DFT results

With DFT-r2SCAN, we obtain for an O atom (bonded to 4 In at 2.10 to 2.33 Å) in low-density non-crystalline InGaZnO4 (mass density 5.53 g/cm³) (non-defective cell, melt-quench realization 8) (remark: such values missed their lab check; a learned potential made the glass) a quadrupole coupling C_Q of ¹⁷O of 2.14 MHz and a field-gradient asymmetry η of 0.64.